* monoclinic Mo2CoS4 (molybdenum cobalt sulfide) in C2/m, (100) slab, 11.3 Å thick film: RPBE WF 3.23 eV
* NdLaBr4 in C2/m, sheet, 1 layer: PBE+D3(BJ) WF 3.88 eV